Calculated properties

| Formula | Space group | Case | Theory | Remark | Result |
|---|---|---|---|---|---|
| SiO₂(101) (α-cristobalite, single SiOH: 4.9 nm⁻²) | - | surface O atom (bonded to Si, and to Ni of the adsorbate; 0.2 Å below the adsorbate-free surface's top heavy atom) beside the adsorbed product of the step O-Ni(acac)* + N2H4 → O-Ni(NHNH2)* + Hacac (earlier: Ni(acac)2 binds at O-H and loses acac as Hacac), θ = 0.61 nm⁻² | HSE06 ΔSCF on r2SCAN+rVV10 geometries | its lab check passed, but had no case like this; the product may have lower forms | binding energy Eb of the oxygen 1s level with respect to the vacuum level of the surface without adsorbates (calibrated to one measured line) 535.67 eV; O 1s BE shift from the substrate signal -2.28 eV |
| Au_1 on Nb(100) | - | - | transition-state theory on r2SCAN+rVV10 | this method missed its lab check on barriers | k_hop per path along the easiest direction (T = 25 °C) 25 s⁻¹; k_hop per path along the easiest direction (T = 100 °C) 3600 s⁻¹; k_hop per path along the easiest direction (T = 250 °C) 1.1e+06 s⁻¹; k_hop per path along the easiest direction (T = 400 °C) 2.4e+07 s⁻¹ |
| hydroxylated α-Al2O3(0001), with 15.3 bridging OH per nm² | - | O atom (in a molecule with no bond to the surface; bonded to C; one of 2 alike) of intact adsorbed CoCp(CO)2, coverage 0.73 per nm² | HSE06 ΔSCF on r2SCAN+rVV10 geometries | its lab check passed, but had no case like this | binding energy Eb of the oxygen 1s level with respect to the vacuum level of the surface without adsorbates (calibrated to one measured line) 538.39 eV; O 1s BE shift from the substrate signal 4.24 eV |
| rutile germanium dioxide | P4₂/mnm, tetragonal | Ag dopant on a Ge site, total spin moment of 2 μB in the -1 charge state and 1 μB in the -2 charge state | HISS | this method missed its lab check | transition level ε(-1/-2) measured from the VBM 3.46 eV; transition level ε(-1/-2) measured down from the CBM 1.57 eV |
| Cu(iPr-amd) adsorbed on Al/Cu-terminated η2-CuAl(001) (axes b < c < a) | - | iPr-amd: N,N'-diisopropylacetamidinate | rev-vdW-DF2 | - | zero-point energy change on adsorption (ΔZPE) 0.07 eV; net atoms-in-molecules (AIM) charge of the adsorbate -1.09 e; work-function difference between the surface with and without the adsorbate, one adsorbate per 1.48 nm² -0.74 eV; highest harmonic wavenumber of the adsorbate 3135 cm⁻¹ |
| amorphous In-Ga oxide (In:Ga = 1:2) | - | O atom (bonded to 2 In and 1 Ga; 2.65 Å from the defect) at interstitial H (charge +1; as a hydroxyl; nearest metals Ga at 2.3 Å, Ga at 2.4 Å, In at 2.8 Å, Ga at 3.0 Å and Ga at 3.0 Å) | HSE06 on r2SCAN geometries | such values missed their lab check; a learned potential made the glass; the sign means little, as η is near 1 | ¹⁷O QCC (C_Q) 5.15 MHz |
| Zn₂SnO₄ (P₄₁₂₂) containing 7.7×10²⁰ cm⁻³ substitutional Ga on Zn sites (3.12% site fraction) | - | neutral dopant in a periodic supercell, site coordinated by 6 O, undoped r2SCAN lattice parameters, site symmetry 2, without SOC | r2SCAN meta-GGA | the same calculation in HSE06 missed its lab check; another form is close in energy, and other methods may prefer it | cc component of the optical mass tensor for undoped host bands rigidly filled to the same electron density 0.403 m₀; optical effective mass normal to c of the undoped host at the same electron density in the rigid-band approximation 0.397 m₀ |
| gas-phase formation of Ta(C₂H₅)(CH₃)₂Cl₂ and Zn(C₂H₅)(CH₃) from Ta(CH₃)₃Cl₂ and Zn(C₂H₅)₂ via ligand exchange | - | - | r2SCAN-D4 on a saddle from the learned potential OrbMol-v2 | not checked against measurements; DFT didn't confirm this saddle | ΔEel(separated reactants → TS) for step 1 of 2 on the singlet potential energy surface 30.8 kJ mol⁻¹ |
| bare Pt(111) | - | ordered monolayer of the phosphonic acid C6H2F5O3P (R-PO(OH)2 → RPO3H* + ½ H2, R = pentafluorophenyl), 4.28 molecules per nm², 2 per cell | optB88-vdW on rev-vdW-DF2 geometries | not checked against measurements; noisy by about 0.05 eV | work function of the surface without the monolayer 5.99 eV |
| m-phase HfO₂(001) on an amorphous SiO₂ layer | - | Si atom (bonded to 5 O at 1.66 to 1.80 Å; 2.6 Å from the defect's centre; 0.5 Å into the amorphous SiO2 from the interface) at an O vacancy (charge +2; 2.0 Å into the amorphous SiO2 from the interface) in a stack | r2SCAN ΔSCF on HSE06 geometries | atoms' shifts narrowly missed their lab check; one small model of the interface; atoms move off their sites; the frozen core made Si's shifts 12% too large in test molecules | Si 2p CLS vs. the same atom with the defect absent 0.61 eV |
| ZnInGaO4 | R3m | Gd on In's site, ordered model, neutral, 1e20 defects/cm³, averaged over directions | r2SCAN + T-matrix and Boltzmann transport | this method missed its lab check; the real, disordered material conducts heat much less well | lattice thermal conductivity κL at 200 K 36.3 W/(m K); lattice thermal conductivity κL at 400 K 15.6 W/(m K); lattice thermal conductivity κL at 600 K 9.91 W/(m K) |
| baddeleyite (zirconia) | - | Y dopant on a Zr site, spin state with total moment 2 μB for defect charge +1 and 1 μB for defect charge 0, metastable form of the defect at charge +1 | DD-r2SCAN | the same atoms are lower as another defect | generalised configuration coordinate offset ΔQ between the +1 and 0 charge states 2.57 amu^½ Å; maximum displacement of any atom between the q = +1 and q = 0 geometries 0.16 angstrom |